First-principles data

Task: estimate the r2SCAN result for Ca<sub>3</sub>Al<sub>2</sub>Si<sub>2</sub> (Immm, No. 71).
Answer: phonon cutoff energy 53 meV

Task: estimate the PBEsol + SOC result for Mg2Pt5B (I4mm).
Answer: phonon cutoff energy 88 meV

Task: estimate the r2SCAN result for ordered W<sub>0.75</sub>Mo<sub>0.25</sub> (P2/m, No. 10).
Answer: phonon cutoff energy 32 meV

Q: What does r2SCAN give for La8GeAs3Se4 (R-3m)?
A: The phonon cutoff energy is 22 meV.

Task: estimate the r2SCAN result for antifluorite Rh<sub>2</sub>As.
Answer: phonon cutoff energy 33 meV

Q: What does r2SCAN give for Sr<sub>3</sub>Mg<sub>6</sub>In<sub>5</sub> (Immm, No. 71)?
A: The phonon cutoff energy is 31 meV.

Q: What does r2SCAN give for ZrZnGaAl (Pmmm, No. 47)?
A: The phonon cutoff energy is 41 meV.

Q: What does PBEsol give for Nb<sub>7</sub>As<sub>4</sub> (C2/m, No. 12)?
A: The phonon cutoff energy is 40 meV.